Within PET-OMat-S+D3(BJ) (machine-learned potential), MgCu2TiTe4 [I-42m] is found to have a lowest optical phonon at the zone centre (negative if imaginary) of 38.45 cm⁻¹.

K2ZrCu2S4 [C2/m] was studied in PET-OMat-S (machine-learned potential), where its lowest optical phonon at the zone centre (negative if imaginary) equals 68.86 cm⁻¹.

Within SevenNet-0 (machine-learned potential), In₂Ga₃As₂P₃ [#44] is found to have a lowest optical phonon at the zone centre (negative if imaginary) of 48.06 cm⁻¹.

Within MACE-MPA-0+D3(BJ) (machine-learned potential), Sc₃SbSe₂Te₄ [#6] is found to have a lowest optical phonon at the zone centre (negative if imaginary) of 52.11 cm⁻¹.

Within SevenNet-0 (machine-learned potential), Hg₂Sn₂S₃Te [#8] is found to have a lowest optical phonon at the zone centre (negative if imaginary) of -38.26 cm⁻¹.

InAlSb₂ [#160] (+2% biaxial strain in the (0001) plane, other dimensions held) was studied in PET-OMAD-S (machine-learned potential), where its lowest optical phonon at the zone centre (negative if imaginary) equals 46.07 cm⁻¹.

Within MACE-MPA-0 (machine-learned potential), NbNi₂Al₅ [#139] is found to have a lowest optical phonon at the zone centre (negative if imaginary) of 136.6 cm⁻¹.

NiCo₂Ge₂ [#127] was studied in MACE-MPA-0 (machine-learned potential), where its lowest optical phonon at the zone centre (negative if imaginary) equals 46.90 cm⁻¹.

Within WC, Ca₂AuP [#160] is found to have a lowest optical phonon at the zone centre (negative if imaginary) of 80.85 cm⁻¹.

Ta₄CoW₅ [#123] was studied in PBEsol, where its lowest optical phonon at the zone centre (negative if imaginary) equals 44.42 cm⁻¹.

tetragonal calcium titanate perovskite was studied in HSE06, where its lowest optical phonon at the zone centre (negative if imaginary) equals -105.9 cm⁻¹.

BaCa₂Sn [#63] was studied in HSE06, where its lowest optical phonon at the zone centre (negative if imaginary) equals 50.04 cm⁻¹.